Simulation summary

tantalum pentoxide (Ta2O5) in #59, -1.5% uniaxial strain along [010] / PET-OMAD-S (machine-learned potential) (remark: doubtful) / energy relative to the unstrained structure 2.458 meV atom⁻¹ / tension-positive uniaxial stress -3.686 GPa
Cu2Sb-type manganese aluminum germanide in #129, +2% biaxial strain in the (110) plane / HSE06 (remark: doubtful) / energy relative to the unstrained structure 7.406 meV atom⁻¹ / mean in-plane stress (negative in compression) 3.320 GPa
HfPtSi in #216, +2% uniaxial strain along [001] / LDA / energy relative to the unstrained structure 3.181 meV atom⁻¹ / tension-positive uniaxial stress 2.835 GPa
CdZnSnSe4 in I-4, +2% biaxial strain in the (001) plane / mBEEF / energy relative to the unstrained structure 3.163 meV atom⁻¹ / mean in-plane stress (negative in compression) 0.953 GPa
Sn2Ge3SeTe4 in #160, -2.4% biaxial strain in the (11-20) plane, other dimensions held / rVV10 / energy relative to the unstrained structure 9.546 meV atom⁻¹ / mean in-plane stress (negative in compression) -2.258 GPa
MoPt4 in #87, +0.5% biaxial strain in the (001) plane / PET-OMat-S (machine-learned potential) / energy relative to the unstrained structure 0.730 meV atom⁻¹ / mean in-plane stress (negative in compression) 1.477 GPa
chalcopyrite zinc silicon nitride, +0.5% biaxial strain in the (001) plane / PET-OMAD-S (machine-learned potential) / energy relative to the unstrained structure 0.420 meV atom⁻¹ / mean in-plane stress (negative in compression) 1.315 GPa
ordered Mg0.5Zn0.5O in #31, +1.6% biaxial strain in the (001) plane / r2SCAN+D4 / energy relative to the unstrained structure 2.587 meV atom⁻¹ / mean in-plane stress (negative in compression) 2.053 GPa
2H-germanium, +2.4% biaxial strain in the (11-20) plane / SevenNet-l3i5 (machine-learned potential) / energy relative to the unstrained structure 8.330 meV atom⁻¹ / mean in-plane stress (negative in compression) 2.259 GPa
lanthanum yttrium oxide (LaYO3) in #156, -0.75% biaxial strain in the (0001) plane / PBEsol / energy relative to the unstrained structure 1.469 meV atom⁻¹ / mean in-plane stress (negative in compression) -2.035 GPa
Ge3Ga3Sb3SeS2 in P31m, +1% uniaxial strain along [11-20] / r2SCAN+D3(BJ) / energy relative to the unstrained structure 0.667 meV atom⁻¹ / tension-positive uniaxial stress 0.808 GPa
L10 CoPt, +2% uniaxial strain along [001] / MEAM (force field) / energy relative to the unstrained structure 2.417 meV atom⁻¹ / tension-positive uniaxial stress 2.897 GPa